HSE06 on r2SCAN geometries gives a Zn atom (bonded to 4 O; 3.55 Å from the defect) at interstitial H (charge +1; as a hydroxyl; nearest metals In at 2.6 Å, In at 2.7 Å, Zn at 2.8 Å, Zn at 3.0 Å and In at 3.1 Å) in low-density non-crystalline InGaZnO₄ (mass density 5.53 g/cm³) (remark: such values missed their lab check; a learned potential made the glass) a C_Q(⁶⁷Zn) of -20.3 MHz.
PBEsol + Landauer transport predicts that the Σ11 (113)[1-10] symmetric tilt grain boundary in rock-salt TaC (remark: the same calculation in r2SCAN missed its lab check on pure metals' clean boundaries) has a resistance-area product of 0.910 fΩ m², a ⟨R⟩, average electron reflection probability of 49.2 % and an area-normalized Landauer conductance of 0.5410 ×10¹⁵ S/m².
r2SCAN-D4/SMD//B3LYP-D4 gives Si–N bond scission in Si(CH₃)(OH)₂-NHSiH₃, a molecular model of SiCN, via acidic hydrolysis with H₃O⁺ in water (3 additional explicit H₂O, etchant at 1 mol L⁻¹, associative reaction path) (remark: this method missed its lab check; ωB97M-V's Si-N barriers are far below those from measured etch rates) a Gibbs free energy barrier at 25 °C (largest rise from the reactants or any preceding minimum) of 42.0 kJ mol⁻¹ and a log10(k_Eyring/s⁻¹) per bond at 25 °C with 1 mol/L etchant of 5.4.
rev-vdW-DF2 predicts that Ti(HCl)NCl* formation from Ti(NH)Cl₂* on N/Ti-terminated TiN(100) (remark: this method puts whole depositions too far uphill) has a reaction energy relative to isolated adsorbed species, without coadsorbate interactions of 2.86 eV.
r2SCAN+rVV10//rev-vdW-DF2 gives SiHCH₃/ScSi(010) (Sc/Si-terminated, axis convention c < a < b) (remark: the same calculation in rev-vdW-DF2 missed its lab check) a formation energy (gas-phase references: CH₄, SiH₄, H₂) of -0.34 eV.
r2SCAN with HSE06 band edges gives In_{Ba} in rhombohedral TiBaO₃ (under the most favourable growth conditions for the dopant, Δμ_In = -0.02 eV and Δμ_Ba = -3.82 eV relative to the elemental phases) (remark: not checked against measurements) a formation energy in the +1 charge state with the Fermi level at the valence band maximum of -0.90 eV, a formation energy in the 0 charge state with the Fermi level at the valence band maximum of 1.71 eV, a formation energy in the -1 charge state with the Fermi level at the valence band maximum of 4.57 eV and a formation energy with the Fermi level at midgap of 1.08 eV.
HSE06 on r2SCAN geometries predicts that a Ga atom (bonded to 4 O; 3.26 Å from the defect) at interstitial H (charge -1; as H on metal; nearest metals Zn at 1.7 Å, In at 1.9 Å, Zn at 3.2 Å, Ga at 3.3 Å and Ga at 3.3 Å) in amorphous In-Ga-Zn oxide (In:Ga:Zn = 1:1:2) (remark: such values missed their lab check; a learned potential made the glass; usually not the lowest form at this charge; the sign means little, as η is near 1) has a ⁷¹Ga quadrupolar coupling constant C_Q of 14.6 MHz.
DFT (r2SCAN) predicts that gallium-doped wurtzite Al₀.₇₅Sc₀.₂₅N (8.33% of cation sites) (film orientation (0001), +2% biaxial strain, Al₃₂Sc₁₂Ga₄N₄₈ simulation cell, one quasi-random structure) (remark: the same calculation in r2SCAN+rVV10 missed its lab check) has a k_t² of 22.0 %.
ωB97X-D3(BJ) predicts that gaseous V(vinyl)Cl3 (name: trichloro(vinyl)vanadium) has a net Hirshfeld charge on the V atom of 0.37 e, a net charge on the vinyl ligand from Hirshfeld population analysis of -0.02 e, a least positive Hirshfeld charge at a single Cl center of -0.13 e, a highest Hirshfeld charge on any Cl atom of -0.11 e, a Hirshfeld ρs(V) of 0.97 and a Hirshfeld spin population on the ethenyl ligand of -0.02.
r2SCAN+rVV10 predicts that a freestanding (001)-oriented ZrO₂ thin film 6 cation layers thick, cut from the ferroelectric orthorhombic Pca2_1 phase (slab at +3% equibiaxial strain, polar axis along [001], coverage of 1 OH⁻ (positive face) and 1 H⁺ (negative face) per 28 Å²) (remark: not checked against measurements) has a Δd_1,2/d_bulk (cation layers counted from the positive-polarization face) of -5.6 %, a Δd_2,3/d_bulk (cation layers counted from the positive-polarization face) of -1.6 %, a Δd_3,4/d_bulk (cation layers counted from the positive-polarization face) of -1.4 %, a Δd_4,5/d_bulk (cation layers counted from the positive-polarization face) of 1.4 % and a Δd_5,6/d_bulk (cation layers counted from the positive-polarization face) of -2.5 %.
rev-vdW-DF2 predicts that CF3COOH adsorbed on bare Ir(111) (coverage 0.98 per nm², intact) has a shortest bond length between an C atom of the adsorbate and an Ir atom of the surface of 2.12 Å.
scalar-relativistic r2SCAN predicts that an isolated pair of neutral Mn and Hf atoms (lowest electronic state found, positive if the Hf end is positive) has an electric dipole moment at an internuclear distance of 0.7 Å of 4.42 D, an electric dipole moment at an internuclear distance of 0.8 Å of 0.75 D, an electric dipole moment at an internuclear distance of 0.9 Å of 0.36 D, an electric dipole moment at an internuclear distance of 1 Å of 0.54 D, an electric dipole moment at an internuclear distance of 1.1 Å of 0.63 D and an electric dipole moment at an internuclear distance of 1.2 Å of 0.50 D.
rev-vdW-DF2 predicts that Pt_Nb in Nb(110) (site depth 4.6 Å) (remark: this method missed its lab check on pure metals) has a formation energy of substitutional Pt on the Nb site (referenced to the elemental solids) of -1.92 eV.
DFT (r2SCAN) gives CoSi₂ (space group Fm3̄m, No. 225) (fluorite-type structure, in uniaxial strain normal to (100), lateral lattice held) (remark: run without spin, though a magnetic state lies lower at the highest stress) an energy relative to the unstrained structure at 18% tensile strain of 227.3 meV/atom, an energy relative to the unstrained structure at 21% tensile strain of 292.7 meV/atom and an energy relative to the unstrained structure at 24% tensile strain of 362.1 meV/atom.
ωB97M-V/SMD//B3LYP-D4 predicts that NH₂O⁻-mediated Si–N bond breaking in the Si(NHSiH₃)₂F-NHSiH₃ cluster model of silicon nitride in water (3 additional explicit H₂O, etchant at 1 mol L⁻¹, associative reaction path) (remark: this method missed its lab check; in ωB97M-V/SMD it lies below a neighboring minimum, so is no barrier from that side) has a Gibbs free energy of the second transition state (H transfer) relative to the separated reactants at 25 °C of 20.9 kJ mol⁻¹.
DFT (r2SCAN) predicts that the 12 Ga atoms in amorphous In-Ga-Zn oxide (In:Ga:Zn = 2:1:3) (defect-free, quenched sample 2) (remark: such values missed their lab check; a learned potential made the glass) has a mean absolute C_Q(⁷¹Ga) (all sites) of 13.7 MHz, an average magnitude of C_Q(⁷¹Ga) for the 9 Ga atoms bonded to 4 O of 12.2 MHz and an average magnitude of C_Q(⁷¹Ga) for the 3 Ga atoms bonded to 5 O of 18.1 MHz.
hybrid DFT (HSE06) predicts that tetragonal (P42/nmc) HfO₂ doped with 6.25 at.% Te (cation basis) (unstressed, disorder represented by a single Hf₃₀Te₂O₆₄ quasirandom cell) (remark: not checked against measurements; the tetragonal cell is distorted, and is tetragonal only on average) has a mean electronic dielectric constant of 4.52.
hybrid DFT (HSE06) predicts that Si-doped, O-deficient polar orthorhombic Pca2_1 ZrO₂ with Si on 3.12% of cation sites and uncompensated vacancies on 3.12% of O sites (unstressed, disorder represented by a single Zr₃₁SiO₆₂ quasirandom cell) (remark: not checked against measurements) has a mean static relative permittivity at constant strain of 25.8, a mean electronic dielectric constant of 5.02, a clamped static relative permittivity along a (long axis) of 21.3, a constant-strain static dielectric constant, b-axis component of 28.5 and a static dielectric constant along the polar c axis at fixed strain of 27.6.
RPBE//rev-vdW-DF2 predicts that the elementary step C₂H₅* → CH₃* + CH₂* on the Mo/N termination of β-Mo₂N(001) has a transition-state energy relative to the adsorbed reactant of 1.26 eV.
LAK with a full core hole on r2SCAN geometries gives an O atom (of a hydroxyl; neighbours Zn at 2.09 Å (which has 5 O), In at 2.18 Å (6 O), In at 2.34 Å (6 O); H at 0.994 Å; 0.99 Å from the defect) at interstitial H (charge +1; as a hydroxyl; nearest metals Zn at 2.3 Å, In at 2.6 Å, In at 2.6 Å, Zn at 2.6 Å and In at 3.0 Å) in amorphous In-Ga-Zn oxide (In:Ga:Zn = 4:2:3) (remark: such values missed their lab check; a learned potential made the glass; the structure isn't a minimum in HSE06; includes a lasting rearrangement of the glass) a chemical shift of the O K absorption edge onset vs. the same atom with the defect absent of 1.77 eV and an O K-edge absorption centroid shift relative to the same atom without the defect of 0.94 eV.
hybrid DFT (HSE06) gives Fe_{Hf} in monoclinic HfO₂ (space group P2₁/c, No. 14) (charge +2, spin 3, about C1 symmetry, nucleus: O with 1 Fe at 1.80 Å and 2 Hf at 2.16 to 2.18 Å, 1.8 Å from the atom with the most spin) (remark: a lower, rearranged state exists) a ¹⁷O principal hyperfine coupling constant (smallest in magnitude) of 1.43 MHz, an oxygen-17 hyperfine interaction tensor eigenvalue with the middle absolute value of -4.74 MHz, a ¹⁷O HFC principal value Aii (greatest in magnitude) of -12.2 MHz and an A_iso^core(¹⁷O) of 2.99 MHz.
r2SCAN-D4//ωB97X-D3(BJ) gives the gas-phase ion-pair formation e⁻ + GaMe2(NMe2) → GaMe2⁺ + NMe2⁻ + e⁻ (remark: not checked against measurements) a thermochemical threshold at 0 K of 8.78 eV.
PBE0-D3(BJ)//ωB97X-D3(BJ) gives gas-phase PH₃⁺ formation via e⁻ + NiCl₂(PH₃) → NiCl₂ + PH₃⁺ + 2e⁻ (remark: not checked against measurements) a thermochemical threshold at 0 K of 10.58 eV.
DFT-PBEsol gives the band of the symmetric Si-Cl stretch of Cl bonded to Si (mixed with the motion of the slab's own bonds; Si-Si stretch of Si bonded to three Cl and Si; one mode per cell) at the reacting site after the step SiHCl3(g) → SiCl3* + H* (at the two atoms of one dimer (bare Si and bare Si)) on clean Si(001)-(2×1) surface (2.4 nm² per periodic cell) (remark: the product may have lower forms; less sure, as it couples to atoms that were held) a harmonic frequency of 362 cm-1.
DFT (LDA) predicts that wurtzite GaN doped with Be on 12.5% of cation sites and charge-compensated by vacancies on 4.17% of the N sites (σ = 0, Ga₄₂Be₆N₄₆ SQS (one configuration), homogeneous P reversal, wurtzite → h-BN-like → inverted wurtzite) (remark: not checked against measurements) has a transition-state energy for polarization switching, relative to the initial polar state of 444.4 meV per formula unit, an energy offset of the reversed-polarization state from the starting state, without dopant migration of 26.7 meV per formula unit and a Ps = ΔP/2 along the c axis of 131.5 μC cm⁻².
ωB97M-V//ωB97X-D3(BJ) gives gaseous H3PO4 (name: phosphoric acid) (remark: the ion is at best metastable) a H 1s character of the added electron's orbital in the geometry-optimised anion of 31 %, an O 2p character of the added electron's orbital in the geometry-optimised anion of 7 %, an O 2s character of the added electron's orbital in the geometry-optimised anion of 5 %, a portion of the geometry-optimised anion's extra-electron orbital falling outside the shells occupied in the free atoms of 55 % and a r_rms of the extra electron's orbital in the relaxed anion of 2.8 Å.
r2SCAN+rVV10 gives trisilylamine adsorbed on hydroxylated wurtzite ZnO(10-10), with 3.0 terminal OH, 3.0 bridging OH and 3.0 H2O per nm² (coverage 0.75 per nm², intact) (remark: at best metastable, as a reacted form is lower in r2SCAN+rVV10) a Bader charge on the adsorbate (net, positive for electron loss) of 0.02 e and a vacuum-level change caused by the adsorbate of 0.00 eV.
RPBE predicts that titanium–silicon divacancy in TiSi₂ (space group Cmcm, No. 63) (remark: the same calculation in r2SCAN missed its lab check on diffusion in compounds) has an effective E_f of the defect in stoichiometric material at 300 °C of 1.81 eV.
HSE06 + Boltzmann transport with a constant mean free path predicts that Sn₃GaHf₅ (space group P6₃/mcm, No. 193) (r²SCAN geometry) (remark: the same calculation in r2SCAN missed its lab check; so anisotropic that a polycrystal's value can lie far from the mean) has an effective carrier density derived from the magnitude of the averaged Hall coefficient at 295 K of 2.25 ×10²² cm⁻³ and a μH/λ at 295 K (mean free path λ in nm) of 1.34 cm²/Vs.
r2SCAN on r2SCAN+rVV10 geometries gives an F atom (bonded to C; one of 2 alike) of intact adsorbed CF2 on RuAl(110) (clean surface) (areal coverage of 1.00 per square nanometer) (remark: at best metastable, as a reacted form is lower) a Bader effective charge of fluorine in the ground state of -0.68 e, a q_Bader(F) with the core hole (hole charge included) of -0.01 e and an increase in the adsorbate's Bader electron population with the core hole (an overestimate of the charge transfer) of 0.65.
HSE06 on r2SCAN+rVV10 geometries predicts that lanthanum-doped wurtzite GaN (4.17% of cation sites) (zero pressure, single Ga₄₆La₂N₄₈ SQS realization, lowest switching path found with all atoms free to move independently, 48 f.u.) has a calculated band gap (at the transition state) of 2.94 eV.
vdW-DF2 predicts that SiHCl₃/Ru(0001), clean surface (coverage 0.99 per nm², reacted: split into SiCl2 (on Ru), H (on Ru) and Cl (on Ru), 1 Si-H and 1 Si-Cl bonds opened) (remark: the same calculation in r2SCAN+rVV10 missed its lab check; other products may be lower) has a ΔE_ads, reactive, from the gas phase (exothermic < 0) of -2.13 eV.